| compound | space group | case | theory | mean atomic volume [Å3/atom] |
|---|---|---|---|---|
| IrBe2 | P4/nmm | - | PBEsol | 9.9 |
| Mg<sub>6</sub>NiZn<sub>2</sub> | P-62m, no. 189 | nonmagnetic calculation | r2SCAN | 18.2 |